DFT results

molybdenum mononitride (space group P6$_{3}$/mmc, hexagonal) by r²SCAN → density of states N(E) averaged over approximately E$_{F}$ ± 0.2 eV 0.349 states/eV per atom
ZrSiC$_{2}$ (space group P3m1, trigonal), P$_{\mathrm{C}}$ (site 6 of 6), sublattice concentration 1/18 by GGA-PBEsol → substitutional energy -0.98 eV
Ni$_{2}$GeSi (space group P2$_{1}$/m, monoclinic), Zn$_{\mathrm{Si}}$, sublattice concentration 1/8 by GGA-PBEsol → substitutional energy 0.85 eV
GeBiInTe4 (space group R3m), sheet, 2 layers by rev-vdW-DF2 → average nearest-neighbor distance 2.966 Å, thickness excluding van der Waals radii 24.80 Å, average layer-to-layer distance 13.85 Å
Al4P3Sb (space group Cm) by HSE06@PBE → calculated band gap E$_{g}$ 0.69 eV
1T-tantalum(IV) sulfide (space group P$\bar{3}$m1, trigonal) by r2SCAN+D3(BJ) → density of states N(E) averaged over approximately E$_{F}$ ± 0.4 eV 0.445 states/eV per atom
Nb2CN (space group Pmmn), (010) surface, 8.8 Å film by r2SCAN+rVV10 (remark: doubtful) → density of states N(E) averaged over approximately E$_{F}$ ± 0.2 eV 0.357 states/eV per atom
InGa$_{2}$AlSb$_{4}$(11$\bar{2}$0) slab (space group P3m1, trigonal), slab thickness = 4.4 Å by GGA-PBEsol → average nearest-neighbor distance 2.632 Å, z$_{max}$ − z$_{min}$ of the slab's atomic positions 3.109 Å, shortest interatomic contact 2.598 Å
AlB2-type hafnium diboride(11$\bar{2}$0) slab, slab thickness = 9.4 Å by vdW-DF → density of states N(E) averaged over approximately E$_{F}$ ± 0.2 eV 0.479 states/eV per atom
Li$_{2}$TaNbO$_{6}$ (space group R3, rhombohedral), neutral Li$_{\mathrm{Ta}}$, 40-atom supercell, referenced to the pure elements by PET-OMat-S (machine-learned potential) → E$_{form}$ 12.22 eV
MgCd$_{2}$ZnS$_{4}$ (space group Pm, monoclinic), Cl$_{\mathrm{S}}$ (next to 1 Cd, 2 Mg and 1 Zn), doped with 12.5% Cl, biaxially strained by -1.2% in the (001) plane ({10-10} in parent hexagonal indices) by GGA-PBEsol → lattice constant a 6.464 Å, b-axis lattice constant 3.950 Å, c 7.315 Å, mean distance between the dopant and its 4 nearest neighbours 2.887 Å, ΔV/V (per-atom volumes) 3.821 %
Al$_{4}$BAs$_{4}$Sb (space group Cm, monoclinic), Zn$_{\mathrm{Al}}$ (site 3 of 4), 12.5% Zn-doped by r²SCAN → lattice constant a 20.78 Å, b-axis lattice constant 3.849 Å, c 5.703 Å, mean distance between the dopant and its 4 nearest neighbours 2.438 Å, ΔV/V (per-atom volumes) -0.792 %
Sc$_{5}$MnAl$_{2}$C$_{2}$ (space group I4/mmm, tetragonal) by MACE-MPA-0 (machine-learned potential) → Debye temperature from elastic constants 589.6 K
PtCrSb$_{2}$(10$\bar{1}$0) slab (space group P$\bar{3}$m1, trigonal), slab thickness = 3.6 Å by GGA-PBE → density of states N(E) averaged over approximately E$_{F}$ ± 0.2 eV 0.573 states/eV per atom, spin polarisation near the Fermi level 41.25 %, maximum local spin moment 4.199 Bohr magnetons
B$_{2}$NAs (space group C2/m, monoclinic) by PBEsol+D3(BJ) → density of states N(E) averaged over approximately E$_{F}$ ± 0.4 eV 0.142 states/eV per atom
Hf$_{2}$Te$_{3}$S$_{3}$, sheet by BLYP (remark: doubtful) → work function 4.45 eV
TaNbP$_{2}$(100) slab (space group Imm2, orthorhombic), slab thickness = 6.7 Å by PET-OMat-S (machine-learned potential) → surface energy σ 2.54 J/m^2
diamond (carbon), P$_{\mathrm{C}}$, sublattice concentration 1/54 by DFT-LDA → substitutional energy 6.44 eV
HfZrSi$_{2}$O$_{8}$ (space group Pm, monoclinic) by MACE-MPA-0 (machine-learned potential) → average volume per atom 11.0 Å³/atom
silver hydrogen fluoride(10$\bar{1}$0) slab (space group R$\bar{3}$m, rhombohedral), slab thickness = 6.7 Å by SevenNet-l3i5 (machine-learned potential) → surface energy σ 0.24 J/m^2
bronze-phase titania(100) slab, slab thickness = 17.5 Å by Buckingham (force field) → surface energy σ 1.21 J/m^2; vs observed: TiO2 (rutile, P42/mnm): mean surface energy = 2.2 J/m² (surface enthalpy)
tetragonal germanium(IV) sulfide(110) slab (space group I$\bar{4}$2d, tetragonal), slab thickness = 11.8 Å by GGA-PBEsol → average nearest-neighbor distance 2.188 Å, z$_{max}$ − z$_{min}$ of the slab's atomic positions 11.65 Å, shortest interatomic contact 2.036 Å
ScAlN$_{2}$ (space group P4/mmm, tetragonal) by r²SCAN (remark: doubtful: it includes the strain energy of another functional's geometry) → formation enthalpy -1.64 eV per atom
tetragonal zirconium oxide(100) slab, slab thickness = 3.6 Å by HSEsol → calculated minimum direct band gap 5.205 eV; vs observed: ZrO2 (tetragonal, P42/nmc): smallest direct gap = 5.87 eV (film, nanostructure, 5 nm layers in Al2O3 nanolaminate, Al2O3 absorption subtracted, optical transmission and reflection)
Sc$_{2}$AlRu$_{3}$ (space group P$\bar{3}$m1, trigonal) by revPBE (remark: doubtful: it includes the strain energy of another functional's geometry) → formation enthalpy -0.54 eV per atom
wurtzite AlN (space group P63mc), (11-20) surface, 7.8 Å film by r²SCAN (remark: doubtful: it includes the strain energy of another functional's geometry) → surface energy σ 2.49 J/m^2
In2SeS (space group R3m) by r2SCAN+D4 (remark: doubtful: it includes the strain energy of another functional's geometry) → formation enthalpy -0.70 eV per atom
SnSiO$_{4}$(010) slab (space group Cmmm, orthorhombic), slab thickness = 13.0 Å by RPBE → EA 5.67 eV
Re3MoS5Se3 (space group Pm) by BLYP (remark: doubtful: it includes the strain energy of another functional's geometry) → Mo$_{4}$S$_{5}$Se$_{3}$–Re$_{4}$S$_{5}$Se$_{3}$ mixing energy (Pm endmembers as reference) 25.03 meV atom⁻¹
H$_{4}$MgCdO$_{4}$ (space group C2/m, monoclinic) by r2SCAN+rVV10 → orientationally averaged effective hole mass (harmonic average) 1.198 m₀, Voigt–Reuss–Hill shear modulus 34.63 GPa, Hill Young's modulus E$_{H}$ 86.72 GPa, frequency of the highest optical mode at Γ in the computed cell 3802 cm-1, H$_{2}$CdO$_{2}$–H$_{2}$MgO$_{2}$ mixing energy (P$\bar{3}$m1 endmembers as reference) 13.09 meV atom⁻¹, isotropic Poisson ratio (VRH) 0.252
SrCaPt$_{6}$O$_{8}$ (space group Pm$\bar{3}$, cubic) by GGA-PBE → density of states N(E) averaged over approximately E$_{F}$ ± 0.4 eV 0.216 states/eV per atom, CaPt$_{3}$O$_{4}$–SrPt$_{3}$O$_{4}$ mixing energy (Pm$\bar{3}$n endmembers as reference) -5.863 meV atom⁻¹
GeSiO$_{4}$(100) slab (space group P$\bar{4}$2$_{1}$m, tetragonal), slab thickness = 4.4 Å by GGA-PBE → EA 4.16 eV